| Compound | Case | Functional | Remark | Quadrupole coupling C_Q of ¹⁷O [MHz] |
|---|---|---|---|---|
| amorphous-phase InGaZnO4 | O atom (bonded to 1 In, 1 Ga and 1 Zn; 2.56 Å from the defect) at interstitial H (charge +1; as a hydroxyl; nearest metals Ga at 2.4 Å, Zn at 2.4 Å, Zn at 2.5 Å, Zn at 2.8 Å and Ga at 2.9 Å) | LAK on r2SCAN geometries | such values missed their lab check; a learned potential made the glass | -2.72 |